{"formula": "Co-Ga compound CoGa3", "sg": "P42/mnm, tetragonal", "case": "(100) surface plane, top layer a half-occupied layer of Ga, then CoGa2", "xc": "r2SCAN", "surface energy γ [J m-2]": 1.3}
{"formula": "FeRh4Ge2", "sg": "R-3m", "case": "(0001) surface, ending in Rh over Ge", "xc": "r2SCAN", "surface energy γ [J m-2]": 1.5}
{"formula": "HfO6Si2 (100)", "sg": "C2/c, monoclinic", "case": "top layer 2 O, then Si and O", "xc": "r2SCAN", "surface energy γ [J m-2]": 1.1}
{"formula": "strontium tin oxide SrSn2O3", "sg": "Pcca, orthorhombic", "case": "(010) surface plane, top layer 2 Sn, then 3 O", "xc": "r²SCAN+rVV10", "surface energy γ [J m-2]": 0.1}
{"formula": "La6S2Se3Si (001)", "sg": "C2/m, monoclinic", "case": "top layer a half-occupied layer of Se, then La, S, La, Se and La", "xc": "r²SCAN+rVV10", "surface energy γ [J m-2]": 1.3}
{"formula": "GaF3", "sg": "R-3c", "case": "(10-14) surface, ending in F over GaF", "xc": "r2SCAN", "surface energy γ [J m-2]": 0.9}
{"formula": "A15 V3Ga", "sg": "Pm-3n", "case": "(110) surface, ending in half a plane of Ga over 2 V", "xc": "r2SCAN", "surface energy γ [J m-2]": 2.5}
{"formula": "hcp Os (10-11)", "case": "top layer Os, then Os", "xc": "r2SCAN", "surface energy γ [J m-2]": 3.7}
{"formula": "Ag2Cu2O6Te (010)", "sg": "C2/m, monoclinic", "case": "top layer AgCuO2, then TeO2", "xc": "r2SCAN", "surface energy γ [J m-2]": 0.8}
{"formula": "yttrium palladium silicide Y2Pd5Si2", "sg": "P4/mmm, tetragonal", "case": "(101) surface plane, top layer a half-occupied layer of YPd, then Pd", "xc": "r2SCAN", "surface energy γ [J m-2]": 1.8}
{"formula": "AsLa6S2Te3 (010)", "sg": "C2/m, monoclinic", "case": "top layer La2TeS, then La2AsTe", "xc": "r²SCAN+rVV10", "surface energy γ [J m-2]": 1.0}
{"formula": "HfTeO5", "sg": "C2/c", "case": "(001) surface, ending in half a plane of Te over O", "xc": "r2SCAN", "surface energy γ [J m-2]": 1.2}